DFT results

RPBE gives the Si-terminated CoSi2(111)/Ru(0001) coincidence interface containing interstitial N (one solute atom per 0.86 nm², matched at 7:13 surface cells, rotated by 5.2°, Ru strained by 2% and 2%) (remark: not checked against measurements; an idealized interface, with no sites tried inside the Ru) a most negative segregation energy from an interstitial site in bulk CoSi2 (negative if segregation is favoured) of -0.79 eV.
RPBE gives interstitial F in the Σ11 (113)[1-10] symmetric tilt GB of CaF2-structured CoSi2 (one solute atom per 0.94 nm²) (remark: not checked against measurements) a most negative segregation energy from an interstitial site in bulk CoSi2 (negative if segregation is favoured) of -2.62 eV.
r²SCAN predicts that interstitial F at the coincidence interface of Si-terminated CoSi2(111) with bcc Ta(110) (most stable interstitial site, one solute atom per 1.22 nm², matched at 5:8 surface cells, rotated by 24.7°, Ta strained by 0.5% and -1.5%) (remark: not checked against measurements; an idealized interface, with no sites tried inside the Ta) has a segregation energy relative to an interstitial site in bulk CoSi2 (negative = favourable) of -2.36 eV.
r2SCAN+rVV10 predicts that interstitial N at the coincidence interface of Si-terminated CoSi2(111) with two sheets of graphene (most stable interstitial site, one solute atom per 1.10 nm², matched at 3:7 surface cells, rotated by 10.9°, graphene strained by 0.1% and 0.1%) (remark: not checked against measurements; an idealized interface, with no sites tried inside the graphene) has a segregation energy relative to an interstitial site in bulk CoSi2 (negative = favourable) of -1.18 eV.
r²SCAN predicts that interstitial F at the coincidence interface of Si-terminated CoSi2(111) with β-Si3N4(0001) (most stable interstitial site, one solute atom per 0.49 nm², matched at 4:1 surface cells, rotated by 0°, Si3N4 strained by -1.2% and -1.2%) (remark: not checked against measurements; an idealized interface, with no sites tried inside the Si3N4) has a segregation energy relative to an interstitial site in bulk CoSi2 (negative = favourable) of -2.92 eV.
PBEsol predicts that the Si-terminated CoSi2(111)/Ti(0001) coincidence interface containing interstitial F (one solute atom per 0.86 nm², matched at 7:12 surface cells, rotated by 10.9°, Ti strained by -2.2% and -2.2%) (remark: not checked against measurements; an idealized interface, with no sites tried inside the Ti; the partner has distorted; the interface was relaxed in a higher electronic state) has a most negative segregation energy from an interstitial site in bulk CoSi2 (negative if segregation is favoured) of -4.34 eV.
RPBE predicts that interstitial O at the coincidence interface of Si-terminated CoSi2(111) with N-terminated wurtzite AlN(000-1) (one solute atom per 1.10 nm², matched at 9:13 surface cells, rotated by 13.9°, AlN strained by 0.7% and 0.7%) (remark: not checked against measurements; an idealized interface, with no sites tried inside the AlN; a lower, rearranged form isn't counted) has a most negative segregation energy from an interstitial site in bulk CoSi2 (negative if segregation is favoured) of -1.96 eV.